Calculations on CdSe [P42/mnm] (+2.4% shear strain between [110] and [001]) with HSE06 yield a theoretical electronic band gap of 1.6 eV. As measured, unstrained CdSe (P63mc) has a band gap of 1.7 eV (300 K).
Calculations on Cu2InScSe3S [P1, triclinic] with HSE06 yield a theoretical electronic band gap of 2.0 eV.